Calculated properties

Compound, Case, Method, Remark, "Calculated second-lowest minority-spin impurity band in the forbidden gap, mean energy relative to the valence band edge [eV]", Calculated onset of the second-lowest minority-spin impurity band within the bandgap above E_VBM [eV], Calculated upper edge of the second-lowest minority-spin in-gap impurity band relative to the VBM [eV], Occupation of the second-lowest minority-spin in-gap impurity band [%], Localization on Ge of the next-to-lowest minority-spin impurity band in the gap [%], Neighbor-atom character around Ge of the second-lowest in-gap impurity band in the minority-spin channel [%]
"c-BN:Ge (F-43m) with Ge_N on 1.56% of N sites, 1.3×10²¹ cm⁻³", "ordered neutral dopants, r2SCAN lattice parameters of the pristine host, site symmetry 3m, spin-orbit coupling neglected", DFT-r2SCAN, "not checked against measurements; another form is close in energy, and other methods may prefer it", 2.78, 2.53, 3.01, 0.0, 36, 28